{"compound": "β-cristobalite aluminum phosphate", "space_group": "F-43m", "method": "hybrid DFT (HSE06)", "theoretical band gap [eV]": 7.1, "observed": "AlPO4 (phase not stated): optical gap = 8.1 eV"}
{"compound": "Cu2FeF6", "space_group": "P21/c", "method": "hybrid DFT (HSE06)", "theoretical band gap [eV]": 1.9}
{"compound": "BaHf5Sn3", "space_group": "Immm", "system": "spin polarisation off", "method": "DFT (r2SCAN)", "theoretical band gap [eV]": 0.0}
{"compound": "Li5NbO4", "space_group": "P1", "method": "DFT (r2SCAN)", "theoretical band gap [eV]": 1.2}
{"compound": "ScAs3Se6", "space_group": "C2/c", "method": "r2SCAN+rVV10", "theoretical band gap [eV]": 1.2}
{"compound": "Na4B2O5", "space_group": "C2/c", "method": "DFT (r2SCAN)", "theoretical band gap [eV]": 4.5}
{"compound": "Zn2TeSe", "space_group": "R3m", "method": "hybrid DFT (HSE06)", "theoretical band gap [eV]": 1.6, "observed": "ZnSe0.5Te0.5 (alloy, F-43m): band gap = 2.12 eV"}
{"compound": "MgZrSe3", "space_group": "P21/m", "method": "r2SCAN+rVV10", "theoretical band gap [eV]": 0.7}
{"compound": "Ca3Nb4O12F2", "space_group": "R-3m", "method": "hybrid DFT (HSE06)", "theoretical band gap [eV]": 4.2}
{"compound": "LaHfSbO5", "space_group": "P21/c", "method": "r2SCAN+rVV10", "theoretical band gap [eV]": 3.0}
{"compound": "Hf3P4", "space_group": "P4/nmm", "method": "r2SCAN+rVV10", "theoretical band gap [eV]": 0.0}
{"compound": "ScCu3", "space_group": "Pm-3m", "method": "DFT (r2SCAN)", "theoretical band gap [eV]": 0.0}
{"compound": "Nb8C", "space_group": "P-3m1", "method": "DFT (r2SCAN)", "theoretical band gap [eV]": 0.0}
{"compound": "Li2AuSiO4", "space_group": "C2/c", "method": "hybrid DFT (HSE06)", "theoretical band gap [eV]": 2.0}
{"compound": "Y2ZrGeSe6", "space_group": "Fdd2", "method": "HSE06+D3", "theoretical band gap [eV]": 1.4}
{"compound": "CsGaO2", "space_group": "I-42d", "method": "r2SCAN+rVV10", "theoretical band gap [eV]": 4.0}